DFT results

Crystal, System, Method, Remark, Desorption energy of the etch product [eV]
a-GaF3, "reaction Ga(PMe3)* + 3 F* → Ga vacancy + GaF3(PMe3)(g) at a top Ga atom (originally bonded to 5 F), surface area of 1.39 nm² per cell", HSE06-D3(BJ)//r²SCAN+rVV10, not checked against measurements; a state may be metastable; one site of one small amorphous model, 2.87
(010) YF3 with one additional YF3 unit, "reaction Y(hfac)* + 2 F* → YF2(hfac)(g) at the added Y atom (originally bonded to 6 F), surface area of 1.66 nm² per cell", r²SCAN+rVV10, not checked against measurements, 3.26
CoCl2(10-14) slab, "reaction Co(dmae)2* → Co vacancy + Co(dmae)2(g) (dmae = 2-dimethylaminoethoxide) at a top Co atom (originally bonded to 5 Cl), surface area of 1.49 nm² per cell", ωB97M-V//r²SCAN+rVV10, not checked against measurements, 4.21
SnF4(001) slab, "reaction SnH3* + F* → Sn vacancy + SnH3F(g) at a top Sn atom (originally bonded to 6 F), surface area of 1.65 nm² per cell", ωB97M-V//r²SCAN+rVV10, not checked against measurements; a state may be metastable, 3.44
6-fold site of α-AlF3(01-12), "reaction Al(NMe2)* + 2 F* → Al vacancy + AlF2(NMe2)(g) at a top Al atom (originally bonded to 6 F), surface area of 1.92 nm² per cell", r²SCAN+rVV10, not checked against measurements, 5.54
a-ZrF4, "reaction Zr(C2H5)* + 3 F* → Zr vacancy + ZrF3(C2H5)(g) at a top Zr atom (originally bonded to 6 F), surface area of 1.39 nm² per cell", r²SCAN+rVV10, not checked against measurements; one site of one small amorphous model, 3.08
(10-14) NiCl2 with one additional NiCl2 unit, "reaction Ni(Me2amd)* + Cl* → NiCl(Me2amd)(g) (Me2amd = N,N'-dimethylacetamidinate) at the added Ni atom (originally bonded to 4 Cl), surface area of 1.44 nm² per cell", RPBE//r²SCAN+rVV10, not checked against measurements, 0.34
clean α-Al2O3(0001), "reaction Al(OCH3)3* + 3 H* (on O) → Al vacancy holding 3 H + Al(OCH3)3(g) at a top Al atom (originally bonded to 3 O), surface area of 1.37 nm² per cell", ωB97M-V//r²SCAN+rVV10, not checked against measurements, 7.21
bare (010) surface of β-Ga2O3, "reaction GaCl3(NMe3)2* + 3 H* (on O) → Ga vacancy holding 3 H + GaCl3(NMe3)2(g) at a top Ga atom (originally bonded to 3 O), surface area of 1.37 nm² per cell", RPBE//r²SCAN+rVV10, "not checked against measurements; a state may be metastable; the surface is metastable, as it has a lower form", -0.52
ScF3(100) surface at a six-coordinate site, "reaction Sc(py)* + 3 F* → Sc vacancy + ScF3(py)(g) (py = pyridine) at a top Sc atom (originally bonded to 6 F), surface area of 1.62 nm² per cell", HSE06-D3(BJ)//r²SCAN+rVV10, not checked against measurements; a state may be metastable; includes a rearrangement of the surface; the vacancy's form may be peculiar to r2SCAN+rVV10, 4.86
β-ZrF4(-111), "reaction ZrH4* → Zr vacancy + ZrH4(g) at a top Zr atom (originally bonded to 6 F), 1.80 nm² cell", RPBE//r²SCAN+rVV10, not checked against measurements, 3.07
"fluorinated monoclinic HfO2(-111), with 18.3 F per nm²", "reaction Hf(tfac)3* + F* → Hf vacancy + HfF(tfac)3(g) (tfac = trifluoroacetylacetonate) at a top Hf atom (originally bonded to 6 F; already out on the surface, 6.3 Å from its lattice site), in a rebuilt form of the surface, 1.31 nm² cell", rev-vdW-DF2//r²SCAN+rVV10, "not checked against measurements; a state may be metastable; crowded by its periodic images; the surface has many rebuilt forms, and lower ones may exist; the surface is metastable, as it has a lower form", 2.45
"In2O3(111) (bixbyite, Ia-3, fluorinated surface, 3.4 F/nm²)", "reaction In(OiPr)3* → In vacancy + In(OiPr)3(g) at a top In atom (originally bonded to 3 O and 3 F), surface area of 1.78 nm² per cell", RPBE//r²SCAN+rVV10, not checked against measurements; a state may be metastable, 2.78
MgF2(110), "reaction Mg(SCH3)2* → Mg vacancy + Mg(SCH3)2(g) at a top Mg atom (originally bonded to 5 F), 1.58 nm² cell", rev-vdW-DF2//r²SCAN+rVV10, not checked against measurements; a state may be metastable, 4.02
LaF3(0001) slab, "reaction La(OiPr)3* → La vacancy + La(OiPr)3(g) at a top La atom (originally bonded to 9 F), surface area of 1.33 nm² per cell", rev-vdW-DF2//r²SCAN+rVV10, not checked against measurements, 5.91
clean Y2O3(111) surface of the bixbyite phase, "reaction YCl3(PEt3)* + 3 H* (on O) → Y vacancy holding 3 H + YCl3(PEt3)(g) at a top Y atom (originally bonded to 5 O), surface area of 1.94 nm² per cell", r²SCAN+rVV10, not checked against measurements; a state may be metastable, 6.71
W(110) with an adatom, "reaction W(CO)6* → W(CO)6(g) at the added W atom (originally bonded to 4 W), 1.77 nm² cell", RPBE//r²SCAN+rVV10, not checked against measurements; a state may be metastable, 2.24
LaCl3(10-10), "reaction La(acnac)* + 2 Cl* → La vacancy + LaCl2(acnac)(g) (acnac = 4-iminopent-2-en-2-olate) at a top La atom (originally bonded to 8 Cl), 1.96 nm² cell", ωB97M-V//r²SCAN+rVV10, not checked against measurements, 5.20
a-HfOF2, "reaction Hf(NMe2)4* → Hf vacancy + Hf(NMe2)4(g) at a top Hf atom (originally bonded to 6 F), surface area of 1.39 nm² per cell", HSE06-D3(BJ)//r²SCAN+rVV10, not checked against measurements; one site of one small amorphous model, 3.11
clean Cr2O3(01-12), "reaction Cr(CH3COO)3* + 3 H* (on O) → Cr vacancy holding 3 H + Cr(CH3COO)3(g) at a top Cr atom (originally bonded to 5 O), surface area of 1.32 nm² per cell", rev-vdW-DF2//r²SCAN+rVV10, not checked against measurements; a state may be metastable; the last uptake includes an O atom's return to its site, 5.15
InF3(01-12), "reaction In(N2H4)* + 3 F* → In vacancy + InF3(N2H4)(g) at a top In atom (originally bonded to 6 F), 1.17 nm² cell", RPBE//r²SCAN+rVV10, not checked against measurements, 3.09
HfF4(100), "reaction Hf(OH)* + 3 F* → Hf vacancy + HfF3(OH)(g) at a top Hf atom (originally bonded to 6 F), 1.52 nm² cell", HSE06-D3(BJ)//r²SCAN+rVV10, not checked against measurements, 3.53
MgCl2(10-14) slab, "reaction Mg(acnac)2* → Mg vacancy + Mg(acnac)2(g) (acnac = 4-iminopent-2-en-2-olate) at a top Mg atom (originally bonded to 5 Cl), surface area of 1.56 nm² per cell", ωB97M-V//r²SCAN+rVV10, not checked against measurements, 2.80
"fluorinated MgO(111), with 13.1 F per nm²", "reaction MgCl2* → Mg vacancy + MgCl2(g) at a top Mg atom (originally bonded to 3 O and 3 F), surface area of 1.22 nm² per cell", rev-vdW-DF2//r²SCAN+rVV10, not checked against measurements; a state may be metastable, 4.37